First-principles data

r²SCAN+U predicts that K$_{2}$AgNiF$_{6}$ (P4/mbm, #127) has a largest atomic moment of 1.72 μB, a magnetisation of 0.00 T and a lead of parallel spins over the best other order of -60.3 meV per magnetic atom.
DFT-PBE gives Sn3Se4 (I-43d) a volume of 24.9 Å³/atom.
r²SCAN+rVV10 predicts that Y$_{3}$Cu$_{3}$As$_{4}$ (R-3m, #166) has a density of 6.50 g/cm³, a cohesive energy of 4.85 eV/atom and a states at Fermi level of 0.082 per eV per atom.
DFT-HSE06 predicts that CaBe$_{2}$Sb$_{2}$ (P-3m1, #164) has a net moment of 0.00 μB/atom.